DFT results

Crystal & Space group & Functional & Density [g/cm³] & Mean distance to the nearest neighbour [Å] & Lattice constant a [Å] & Lattice constant b [Å] & Lattice constant c [Å] & Β of the conventional cell [°] \\
\hline
monoclinic TaNb$_{3}$P$_{4}$ & C2/m & DFT (r2SCAN) & 7.426 & 2.472 & 11.86 & 3.561 & 6.251 & 98.71 \\